Calculations on Cu2O [P43212, #96] with HSEsol (remark: doubtful: it includes the strain energy of another functional's geometry) yield a ΔE relative to Pn-3m of 143.7 meV/atom.